Computed values

Compound; Symmetry; Case; Theory; Remark; Result
Ca3Au4Zn2In2; P-3m1, no. 164; neutral In antisite on the Au site (8-fold site), 33-atom simulation cell; HSE; -; electronic DOS in a window of about ±0.4 eV centered on the Fermi energy 0.392 states/eV per atom
rutile SnO2; P42/mnm; P substituting for O, 12.5% P; optB88-vdW; -; "net μ_spin per cell 0.984 μ_B; highest spin moment of any atom 0.389 μ_B"
ZrTeHI; R3m; sheet, 1 layer; LDA; -; CBM effective mass 1.22 m0
Ag4Zn2Al; Cmmm, no. 65; neutral vacancy on the Al sublattice, 28-atom simulation cell; HISS; -; electronic DOS in a window of about ±0.4 eV centered on the Fermi energy 0.248 states/eV per atom
strontium hafnium oxide (SrHfO3); Pnma, no. 62; substitutional Ba impurity at the Sr site, 1 in every 8 substituted; r²SCAN; -; substitution energy 0.23 eV
AlIn3Se10; P1, no. 1; -; r2SCAN+D3(BJ); -; V/N 27.2 Å^3/atom
Be2HgZn3Te6; Cm, no. 8; neutral vacancy on the Te sublattice (site 1 of 6), 36-atom supercell, referenced to the pure elements; PET-OMat-S+D3(BJ) (machine-learned potential); -; formation energy E_f 3.28 eV
Ag2CuVTe4; P-42m, no. 111; neutral vacancy on the Cu sublattice, 32-atom supercell, referenced to the pure elements; r2SCAN+SOC; doubtful: it includes the strain energy of another functional's geometry; formation energy E_f 0.74 eV